DFT results

At the DFT (PBEsol) level, Ge on Sb's site in zinc-blende GaSb (F-43m) (charge -1) (remark: the host's gap nearly or wholly closes in this functional) shows a k_stretch(Ge–Ga) for the 4 nearest Ga atoms of 6.0 eV/Å².